Computed values

We ran r2SCAN with HSE06 band edges on Pt replacing Zr in O2Zr in No. 29 (atoms exchanged with reservoirs of the pure elements) (remark: not checked against measurements) and found that its defect formation energy E^f for a mid-gap Fermi level is 10.50 eV and its equilibrium charge state for a mid-gap Fermi level is 0.00 e.

We ran HSE06 on r2SCAN geometries on an O atom (bonded to 2 In and 2 Ga at 1.87 to 2.34 Å) in amorphous InGaZnO4 of low density (5.53 g/cm³) (defect-free, quenched sample 2) (remark: such values missed their lab check; a learned potential made the glass) and found that its ¹⁷O quadrupolar coupling constant C_Q is 3.09 MHz.

We ran HSE06-D3(BJ)//r2SCAN+rVV10 on the reaction O-H* + RuO4 → O-RuO3(OH)* on amorphous SiO2 after drying, with exposed, strained Si and a free OH coverage of 1.4 per nm² (cell footprint 1.45 nm²) (remark: r2SCAN+rVV10 missed its lab check on barriers; one patch of a glass that a learned potential made; the slab has a lower form) and found that its energy barrier with respect to the adsorbed state is 1.47 eV and its TS energy relative to separated reactants is 0.75 eV.

We ran PBEsol on anatase TiO2 co-doped with 2 Al substituting for Ti and 2 interstitial Li per 8 formula units (space group P-4m2, lowest-energy configuration sampled, fully relaxed at zero pressure, a ≤ b in the parent anatase frame) (remark: the same calculation in r2SCAN+rVV10 missed its lab check) and found that its soft-mode wavenumber along a is 52 1/cm, its soft-mode frequency ω_s in the b direction is 52 1/cm, its wavenumber of the soft transverse optical phonon polarised along c is 164 1/cm, its relative weight of the soft mode in the phonon part of the permittivity (E ∥ a) is 0.59, its proportion of the ionic dielectric response along b arising from the soft phonon is 0.59 and its proportion of the ionic dielectric response along c arising from the soft phonon is 0.43.